DFT results

- La2SnF8 in C2/m, neutral V_F center, Wyckoff 4i, x = 0.47, y = 0, z = 0.22, fluorine-rich growth: r2SCAN (remark: Another defect let the crystal relax to a form that is 4 meV per atom lower, so the crystal is unstable at 0 K) defect formation energy 5.3 eV
- (1 0 1) TmNi2B2C surface in I4/mmm, outermost layer a half-occupied layer of Tm, subsurface Ni: r2SCAN change in distance of the outermost Tm atoms from the slab midplane on relaxation -0.25 Å
- WxPt1−xSe2 (x = 0.85) in P63/mmc, configurationally random alloy: r²SCAN+rVV10 (remark: The cell didn't keep the structure that is given, since its atoms moved up to 1.4 Å from their sites, so its values are those of a distorted form) E_f -0.5 eV atom⁻¹
- Cu5Sc5O13 in P1: r2SCAN E above hull 59 meV/atom, cohesive energy per atom 5.70 eV atom⁻¹, density ρ 4.69 g/cm³
- Ba2NH in R-3m, Na_Ba center: HSE06 (remark: further charges may be stable) ε(2+/−) − Ev 1.13 eV, Ec − ε(2+/−) 0.85 eV
- MgZnSe2 in Pmn21, interstitial H: r²SCAN+rVV10 with HSE06 band edges ε(+/−) − Ev 1.64 eV, Ec − ε(+/−) 1.34 eV
- Li2MgBr4 in Cmmm, Sc_Mg center: r²SCAN with HSE06 band edges no. of unpaired e⁻ (charge +1) 0.00, no. of unpaired e⁻ (charge 0) 1
- X2-Y2SiO5 in C2/c, O_i center, under the most favorable growth conditions for the defect: r²SCAN with HSE06 band edges (remark: further charges may be stable) defect formation energy of the +2 charge state for EF at the valence band edge 0.09 eV, defect formation energy of the +1 charge state for EF at the valence band edge 1.06 eV, defect formation energy of the 0 charge state for EF at the valence band edge 2.15 eV, defect formation energy of the -1 charge state for EF at the valence band edge 5.17 eV, defect formation energy of the -2 charge state for EF at the valence band edge 8.05 eV
- (0 1 0) K2Na2IrO4 surface in P21/c, outermost layer 2 O, subsurface 2 Na, from the bulk band edges: r2SCAN VBM depth below vacuum 3.7 eV
- CaHfTi2O7 in P-1, O vacancy, site 2i at 0.07 0.22 0.79, in the growth that favours it most: r²SCAN with HSE06 band edges (remark: further charges may be stable) defect formation energy of the +2 charge state for EF at the valence band edge -7.09 eV, defect formation energy of the +1 charge state for EF at the valence band edge -3.37 eV, defect formation energy of the 0 charge state for EF at the valence band edge 1.08 eV
- (1 0 1) LaZn2InAl surface in I-4m2, outermost layer a half-occupied layer of La, subsurface In and, on the other side, outermost layer a half-occupied layer of La, subsurface Al: r2SCAN surface energy γ̄ (mean of top and bottom surfaces) 1.26 J/m², mean tensile surface stress averaged over in-plane directions 0.9 N/m
- NiPt2Ag in R-3m, (10-14) surface, ending in NiPt2Ag over NiPt2Ag: r2SCAN WF 5.0 eV
- wurtzite ZnO in P63mc, diffusion of Zn-site Si via Zn vacancies, charge state 0: r2SCAN migration energy in the (0 0 1) plane 2.50 eV, upper bound to the energy barrier for migration in three dimensions 3.02 eV
- (1 1 0) SrGa2B2O7 surface in Cmcm, outermost layer O, subsurface GaO2, from the bulk band edges: r2SCAN electron affinity χ 2.2 eV
- (1 0 0) TeSe2 surface in C2, outermost layer Se, subsurface Te, from the bulk band edges: r²SCAN+rVV10 electron affinity χ 4.4 eV
- (1 0 0) LaPt3Ga4 surface in P4/mmm, outermost layer a half-occupied layer of Pt2Ga2, subsurface LaPtGa2: r2SCAN WF 4.4 eV